Computed values

With r²SCAN on r²SCAN+rVV10 geometries, we obtain for the adsorbed product of the step Ta(NMe2)5 → Ta(NMe2)4* + NMe2* on bare anatase TiO2(101) (coverage 0.86 per nm²) (remark: the product may have lower forms) a ΔVL on adsorption with respect to the adsorbate-free substrate of -1.64 eV.